First-principles data

* Zn4S3Te (P3m1): PET-OMat-S (machine-learned potential) (remark: without LO-TO splitting) highest-frequency Γ mode without LO–TO splitting 317 cm-1